Simulation summary

Compound & Space group & Functional & Remark & ΔE$_{f}$ [eV/atom] \\
\hline
ordered IrIn$_{0.5}$Ga$_{0.5}$ & #123 & DFT (r2SCAN) & - & -0.30 \\
CsK$_{2}$Al$_{3}$Bi$_{3}$H$_{3}$ & #146 & hybrid DFT (HSE06) & - & -0.33 \\
Y$_{2}$Rh$_{3}$Al & #166 & DFT (r2SCAN) & - & -0.96 \\
GaIn$_{2}$BP$_{4}$ & #38 & r2SCAN+D4 & doubtful: it includes the strain energy of another functional's geometry & -0.17 \\